First-principles data

r²SCAN+rVV10 shifted to the HSE06 gap predicts that K2AgMgBr5 [Cmc21] has a RI (long-wavelength limit) of 1.80, an electronic dielectric constant of 3.22, an index of refraction at 589 nm of 1.83, a long-wavelength birefringence of 0.016, an optical birefringence at 589 nm of 0.019 and an Abbe number of 32.

r²SCAN+rVV10 shifted to the HSE06 gap predicts that Cl5NbRb2S [I4mm] has a RI (long-wavelength limit) of 1.98, an electronic dielectric constant of 3.90, an index of refraction at 589 nm of 2.07, a long-wavelength birefringence of 0.191, an optical birefringence at 589 nm of 0.252 and an Abbe number of 12.

r²SCAN+U shifted to the HSE06 gap gives AgFe3H6O14S2 [R-3m] a RI (long-wavelength limit) of 1.80, an electronic dielectric constant of 3.24, an index of refraction at 589 nm of 1.85, a long-wavelength birefringence of 0.041, an optical birefringence at 589 nm of 0.051 and an Abbe number of 22. Experiment gives it a refractive index of 1.8895 (argentojarosite, at 589 nm).

r²SCAN shifted to the HSE06 gap predicts that LiMnPaS4 [Imma] has a RI (long-wavelength limit) of 2.46, an electronic dielectric constant of 6.05, an index of refraction at 589 nm of 2.76, a long-wavelength birefringence of 0.164, an optical birefringence at 589 nm of 0.212 and a direct absorption edge (α = 1 μm⁻¹) of 2.25 eV.

r²SCAN+rVV10 shifted to the HSE06 gap gives Br7SZr3 [P3m1] a RI (long-wavelength limit) of 2.42, an electronic dielectric constant of 5.87, an index of refraction at 589 nm of 2.48, a long-wavelength birefringence of 0.364, an optical birefringence at 589 nm of 0.377 and a direct absorption edge (α = 1 μm⁻¹) of 1.48 eV.

r²SCAN shifted to the HSE06 gap predicts that monazite-type bismuth arsenate has a RI (long-wavelength limit) of 2.08, an electronic dielectric constant of 4.33, an index of refraction at 589 nm of 2.13, a long-wavelength birefringence of 0.055, an optical birefringence at 589 nm of 0.058 and an Abbe number of 29. Measurements on it find a refractive index of 2.2 (rooseveltite, at 589 nm).

r²SCAN+rVV10 shifted to the HSE06 gap gives CaSe3Sr2 [P-3m1] a RI (long-wavelength limit) of 2.19, an electronic dielectric constant of 4.81, an index of refraction at 589 nm of 2.30, a long-wavelength birefringence of 0.002, an optical birefringence at 589 nm of 0.002 and an Abbe number of 15.

r²SCAN shifted to the HSE06 gap predicts that BaVS3 [Pnma] has a RI (long-wavelength limit) of 2.63, an electronic dielectric constant of 6.91, an index of refraction at 589 nm of 3.37, a long-wavelength birefringence of 0.266, an optical birefringence at 589 nm of 0.794 and a direct absorption edge (α = 1 μm⁻¹) of 2.04 eV.

r²SCAN+rVV10 shifted to the HSE06 gap gives LaNp2S6Tl3 [C2/m] a RI (long-wavelength limit) of 2.67, an electronic dielectric constant of 7.11, an index of refraction at 589 nm of 3.10, a long-wavelength birefringence of 0.173, an optical birefringence at 589 nm of 0.586 and a direct absorption edge (α = 1 μm⁻¹) of 2.30 eV.

r²SCAN+rVV10 shifted to the HSE06 gap gives Cs3H2Br [P-3m1] a RI (long-wavelength limit) of 1.67, an electronic dielectric constant of 2.79, an index of refraction at 589 nm of 1.71, a long-wavelength birefringence of 0.010, an optical birefringence at 589 nm of 0.013 and an Abbe number of 22.

r²SCAN shifted to the HSE06 gap predicts that Rb4B9S9 [P-1] has a RI (long-wavelength limit) of 1.94, an electronic dielectric constant of 3.75, an index of refraction at 589 nm of 1.99, a long-wavelength birefringence of 0.021, an optical birefringence at 589 nm of 0.025 and an Abbe number of 22.

r²SCAN+rVV10 shifted to the HSE06 gap predicts that BiGaSe3 [P21/m] has a RI (long-wavelength limit) of 2.98, an electronic dielectric constant of 8.91, an index of refraction at 589 nm of 3.53, a long-wavelength birefringence of 0.441, an optical birefringence at 589 nm of 0.744 and a direct absorption edge (α = 1 μm⁻¹) of 1.77 eV.

r²SCAN+rVV10 shifted to the HSE06 gap predicts that OSe4Sr5 [I4] has a RI (long-wavelength limit) of 2.14, an electronic dielectric constant of 4.56, an index of refraction at 589 nm of 2.23, a long-wavelength birefringence of 0.004, an optical birefringence at 589 nm of 0.003 and an Abbe number of 16.

r²SCAN shifted to the HSE06 gap predicts that BiF6HgRb [P312] has a RI (long-wavelength limit) of 1.56, an electronic dielectric constant of 2.43, an index of refraction at 589 nm of 1.58, a long-wavelength birefringence of 0.064, an optical birefringence at 589 nm of 0.072 and an Abbe number of 34.

r²SCAN+rVV10 shifted to the HSE06 gap predicts that BrHSU [R3m] has a RI (long-wavelength limit) of 2.72, an electronic dielectric constant of 7.39, an index of refraction at 589 nm of 3.21, a long-wavelength birefringence of 0.793, an optical birefringence at 589 nm of 1.348 and a direct absorption edge (α = 1 μm⁻¹) of 2.70 eV.

r²SCAN+rVV10 shifted to the HSE06 gap predicts that C24H30O18P6Tb2 [P-1] has a RI (long-wavelength limit) of 1.70, an electronic dielectric constant of 2.88, an index of refraction at 589 nm of 1.73, a long-wavelength birefringence of 0.179, an optical birefringence at 589 nm of 0.202 and an Abbe number of 32.